Task: estimate the rVV10 result for a nanosheet of Br4CrLi (P2/m, #10) (2 ML).
Answer: conduction-band effective mass 1.08 m_e

Task: estimate the r2SCAN+D3(BJ) result for a nanosheet of GeI2La2 (R-3m, #166) (2 ML).
Answer: conduction-band effective mass 0.31 m_e

Task: estimate the SOGGA result for CdN6 (C2, #5).
Answer: conduction-band effective mass 0.79 m_e

Q: What does r2SCAN give for Y4Ag4SeS3Te4 (Pm)?
A: The conduction-band effective mass is 0.63 m_e.

Q: What does r2SCAN give for MgPb2S3 (Immm, #71)?
A: The conduction-band effective mass is 0.27 m_e.

Task: estimate the rVV10 result for a nanosheet of AlCl3 (aluminium chloride) (R-3, #148) (3 ML) (remark: doubtful: the result may have an error that comes from the set-up or the analysis).
Answer: conduction-band effective mass 0.74 m_e

Task: estimate the MGGAC result for orthorhombic cesium dihydrogen arsenate.
Answer: conduction-band effective mass 0.53 m_e

Task: estimate the r2SCAN+rVV10 result for a nanosheet of ordered GeS0.5Te0.5 (Pmc21, #26) (1-layer) (remark: doubtful).
Answer: conduction-band effective mass 0.64 m_e

Q: What does r2SCAN+D3(BJ) give for HgZn2S2Se (R3m)?
A: The conduction-band effective mass is 0.10 m_e.

Q: What does PBEsol give for CuGa2IS3 (P1, #1) (remark: doubtful: it relaxed to a cell whose proportions differ from the given one's by over 8%)?
A: The conduction-band effective mass is 0.18 m_e.

Q: What does r2SCAN+D3(BJ)-ATM give for ordered MgGe0.5Si0.5N2 (Pmn21, #31)?
A: The conduction-band effective mass is 0.31 m_e.

Q: What does r2SCAN give for LaScLu2S6 (Pmn21) (remark: doubtful)?
A: The conduction-band effective mass is 2.26 m_e.

Task: estimate the r2SCAN+rVV10 result for NaO12Sr4Ta3 (Im-3m, #229).
Answer: conduction-band effective mass 0.75 m_e

Q: What does SCAN+rVV10 give for Ir2Sb2TaY (Pmn21, #31) (remark: doubtful)?
A: The conduction-band effective mass is 0.71 m_e.

Q: What does r2SCAN give for CdHg2S3 (Cc)?
A: The conduction-band effective mass is 0.05 m_e.

Q: What does r2SCAN+rVV10 give for Cl2SSnZn (Cmcm, #63)?
A: The conduction-band effective mass is 0.64 m_e.

Q: What does r2SCAN+rVV10 give for LaScO3 (lanthanum scandate) (P21/m, #11)?
A: The conduction-band effective mass is 0.76 m_e.

Task: estimate the PBEsol result for Br2C4Cs2N4NiPd (I4/mmm, #139) (remark: doubtful).
Answer: conduction-band effective mass 0.68 m_e

Q: What does PBEsol give for LaSc3Al4O12 (Im-3m)?
A: The conduction-band effective mass is 0.65 m_e.

Q: What does LAK give for Mg3Te2Se (Immm) (remark: doubtful)?
A: The conduction-band effective mass is 0.24 m_e.

Task: estimate the N12 result for Fr3Ag3Sb2 (R-3m).
Answer: conduction-band effective mass 0.19 m_e

Q: What does LDA give for a nanosheet of Br6Cu2Te (R-3, #148) (2 ML)?
A: The conduction-band effective mass is 0.37 m_e.

Task: estimate the LDA result for a nanosheet of CdH3I3S (P1, #1) (1-layer).
Answer: conduction-band effective mass 0.43 m_e

Q: What does vdW-DF give for CaGaHfIr (F-43m, #216) (remark: doubtful)?
A: The conduction-band effective mass is 0.78 m_e.